DFT results

Formula  Space group  System  Theory  Remark  Result
Ba2NiP  R3m, No. 160  -  DFT-HSE06  -  density of states within about 0.4 eV of the Fermi level 0.471 states/eV per atom
VSiTe  P4/nmm  sheet, 3 layers  LDA (VWN)  -  calculated band gap 0.0 eV
KBaCoH6  F-43m  neutral H vacancy, 36-atom cell  DFT-r2SCAN  -  mean outward shift of the defect site's first shell of neighbours 0.049 Å; largest shift of a host atom 0.115 Å
NaSr3RuO6  R-3c, No. 167  -  DFT-r2SCAN  not the ground state  largest spin moment on one atom 1.773 μB
MnGe4Se5  -  (100) surface slab, thickness ≈ 9 Å  DFT-HSE06  -  net magnetic moment 0.5 μB per atom
SrScP (100)  P4/nmm, No. 129  4.2 Å thin film  r²SCAN+SOC  -  surface energy 0.8 J/m²
CdHgTe2  P3m1  Tl substituting for Hg, 1 in 9  DFT-HSE06  doubtful  net spin moment of the cell 1 μB
α-Ge3N4  -  Co incorporated on the Ge sublattice (site 1 of 2), site fraction 1/12  GAM  -  net spin moment of the cell 5 μB; largest spin moment on one atom 2.837 μB
YInO3  Pnma  (100) surface, 11.6 Å film  DFT-HSE06  -  ionization potential 6.8 eV
CaYO4 (010)  Cm, No. 8  3.7 Å thin film  DFT-PBEsol  -  surface energy 1.0 J/m²
SnTe2  Pa-3  I substituting for Te, 1 in 16  DFT-PBEsol  -  substitution energy -0.8 eV
Ni2AuZn  P4/mmm, No. 123  -  DFT-r2SCAN  -  lattice constant a 3.761 Å; lattice constant c 3.627 Å